Computed values

crystal  symmetry  case  theory  remark  result
WAl5  P6322  Ir substituting for Al (site 3 of 3), 1 in 30  HSE06  -  density of states within about 0.4 eV of the Fermi level 0.194 states/eV per atom
monoclinic In4Al2N3P3  Cm, #8  S_P defect (next to 2 Al and 2 In), 1 in every 9 substituted  optPBE-vdW  doubtful: it includes the strain energy of another functional's geometry  substitution energy -1.49 eV
rhombohedral ordered Cd0.25Hg0.75S0.5Te0.5(11-20)  R3m, #160  10.9 Å thick layer  Stillinger-Weber (force field)  -  surface energy 0.50 J/m2
tetragonal BaMgPt2Al(100)  I-4m2, #119  6.4 Å thick layer  LDA  doubtful: it includes the strain energy of another functional's geometry  surface energy 1.27 J/m2
ScCo2NiC  P4/mmm  neutral C-on-Ni antisite, 30-atom cell  r²SCAN  -  mean outward shift of the defect site's first shell of neighbours -0.579 Å; largest shift of a host atom 0.580 Å
cubic ZrNbRu2  Fm-3m, #225  -  r²SCAN  -  density of states within about 0.2 eV of the Fermi level 0.848 states/eV per atom; mean Fermi velocity 3.691 10⁵ m/s
Mn2Ga2Si  P-3m1  -  r²SCAN  -  net magnetic moment 0.97 μB/atom
tetragonal ordered KI0.5Cl0.5  P4/mmm, #123  -  PET-OMAD-S (machine-learned potential)  -  volume 37.4 Å³/atom
hexagonal lanthanum yttrium oxide  P-6m2, #187  neutral Vac_O defect, 30-atom supercell, elemental reference states  vdW-DF2  doubtful: it includes the strain energy of another functional's geometry  formation energy 6.50 eV
rhombohedral chromium gallium carbide(11-20)  R3m, #160  5.6 Å thick layer  GGA-PBEsol  -  density of states within about 0.2 eV of the Fermi level 0.820 states/eV per atom; spin polarisation near the Fermi level 35.37 %
orthorhombic Sr2Cu(010)  Pnma, #62  8.6 Å thick layer  MACE-MPA-0 (machine-learned potential)  -  surface energy 0.42 J/m2
orthorhombic zinc orthostannate(110)  Cmmm, #65  4.8 Å thick layer  SevenNet-0 (machine-learned potential)  -  surface energy 0.35 J/m2
trigonal Mg2BeCd3Te6  P3m1, #156  -  PET-OMat-S (machine-learned potential)  -  shear modulus (Hill average) 13.32 GPa; Young's modulus (Hill average) 35.63 GPa; elastic constant C11 54.42 GPa; elastic constant C12 27.44 GPa; elastic constant C13 24.60 GPa; elastic constant C33 67.77 GPa
monoclinic Al3N2P  Cm, #8  neutral Vac_N defect (site 4 of 4), 36-atom supercell, elemental reference states  HSE06  doubtful: it includes the strain energy of another functional's geometry  formation energy 4.15 eV
AlB2-type tantalum diboride  -  Y_Ta defect, Y doping level: 4.17%  HISS  doubtful: the k-mesh, or the interpolation on it, may be too coarse  density of states within about 0.4 eV of the Fermi level 0.239 states/eV per atom
Pd4Cu  Fmmm  -  BEEF-vdW  -  density of states within about 0.4 eV of the Fermi level 1.527 states/eV per atom
tetragonal ordered Sc3Ga0.25Al0.75  P4/mmm, #123  Mn_Sc defect (site 3 of 5), 1 in every 24 substituted  GGA-PBEsol  -  density of states within about 0.4 eV of the Fermi level 1.223 states/eV per atom; net spin moment of the cell 0.028 μB; largest spin moment on one atom 2.853 μB; spin polarisation near the Fermi level 7.55 %
tetragonal BaMg2Bi2(101)  I4/mmm, #139  4.4 Å thick layer  PET-OMAD-S (machine-learned potential)  -  surface energy 0.47 J/m2
hexagonal Mn2Ge  P63/mmc, #194  Ni_Ge defect, 1 in every 12 substituted  r²SCAN+rVV10  -  density of states within about 0.4 eV of the Fermi level 0.592 states/eV per atom; spin polarisation near the Fermi level -29.82 %; net spin moment of the cell 80.75 μB; largest spin moment on one atom 3.609 μB
hexagonal PdAu3Cu2In3  P-62m, #189  neutral Cu_i defect, 27-atom supercell  r²SCAN  -  largest shift of a host atom 0.759 Å
monoclinic TlHCl2  P21/m, #11  -  r²SCAN+rVV10  -  hole mass (harmonic mean over directions) 0.938 m_e
trigonal SrPb2Te3(11-20)  P-3m1, #164  11.5 Å thick layer  HSE06  -  computed band gap 1.37 eV
2H delafossite copper(I) aluminate  -  Ge_Cu defect, 1 in every 8 substituted  r²SCAN  -  computed widest gap near the Fermi level 0.867 eV; computed gap between filled and empty levels 0.000 eV
AgZn2Ga  P4/mmm  Co substituting for Zn, 1 in 16  r²SCAN  -  substitution energy 0.19 eV
monoclinic BaCaTiSe4  P21/m, #11  -  r²SCAN  doubtful  hole mass (harmonic mean over directions) 1.211 m_e
BaMgLaRuO6  I-4  Rb substituting for Ba, 1 in 4  vdW-DF2  not the ground state  net spin moment of the cell 11 μB; largest spin moment on one atom 1.730 μB
Fe2Pt4Pd3  C2/m  -  SevenNet-0 (machine-learned potential)  -  lowest optical phonon at the zone centre (negative if imaginary) 48.01 cm⁻¹
triclinic C3NH5Br  P-1, #2  -  LDA  -  hole mass (harmonic mean over directions) 1.841 m_e
monoclinic Ti2Te3  C2/m, #12  -  TM  doubtful: it includes the strain energy of another functional's geometry  formation energy -0.75 eV/atom
monoclinic HfV3Co4Si4  Pm, #6  -  SevenNet-0 (machine-learned potential)  -  transverse speed of sound in a polycrystal 2.716 km/s; elastic Debye temperature 391.1 K
Sc4Ga3Ge  Pmm2  neutral Sc vacancy (next to 5 Ga and 2 Ge), 32-atom cell  r²SCAN  -  mean outward shift of the defect site's first shell of neighbours -0.042 Å; largest shift of a host atom 0.131 Å
orthorhombic iridium diboride(001)  Pmmn, #59  8.0 Å thick layer  GGA-PBEsol  -  computed band gap 0.00 eV